Calculations on the reaction [C4H9O3P]H* + MoCl5 → [C4H9O3P]MoCl4* + HCl at a full inhibitor layer of butylphosphonic acid (bound by BuPO3H2 → PC4H10O3* + ½ H2; 5.4 per nm²) on bare Co(0001) (1.47 nm² cell) with r2SCAN+rVV10 (remark: not checked against measurements; from a constrained structure, not a true saddle) yield an apparent activation energy relative to the separated reactants of 3.22 eV.